Simulation summary

Compound, Space group, Method, Result
BaPd6In12, R-3m, DFT (r2SCAN), Drude plasma frequency 3.49 eV; rms band velocity at the Fermi level 4.82 ×10⁵ m/s; figure of merit ρ0λ 22.2 ×10⁻¹⁶ Ω m²; smallest intraband plasma frequency 3.30 eV; largest principal plasma frequency 3.58 eV; ρλ product along the best axis 21.5 ×10⁻¹⁶ Ω m²
Y₂Ir₂Zn₃, "C2/m, No. 12", DFT (r2SCAN), volume 18.5 Å^3/atom
RbK3Cu2P2, Pm, r2SCAN+rVV10, calculated energy band gap 1.28 eV
SrCa2Ir, Pnma, DFT (r2SCAN), Ca–Ir nearest-neighbor distance 2.92 Å; Sr–Ir nearest-neighbor distance 3.00 Å